Calculated properties

hexagonal UCuGe(11-20) surface (P-6m2), thickness t = 8.2 Å / LDA / density of states within about 0.2 eV of the Fermi level: 2.935 states/eV per atom / spin polarisation near the Fermi level: 66.48 % / largest spin moment on one atom: 2.026 μB
PdZrAs2, (100)-oriented slab, thickness t ≈ 8 Å (ordered-cell indices) / r²SCAN / density of states within about 0.2 eV of the Fermi level: 0.564 states/eV per atom
tetragonal VMo2(001) surface (I4/mmm), thickness t = 13.8 Å / rev-vdW-DF2 / density of states within about 0.2 eV of the Fermi level: 1.123 states/eV per atom
Fe5Co3PdNi (P4mm), (110) surface, 3.8 Å film / HSE06 / density of states within about 0.2 eV of the Fermi level: 0.294 states/eV per atom / spin polarisation near the Fermi level: -28.56 % / largest spin moment on one atom: 3.347 μB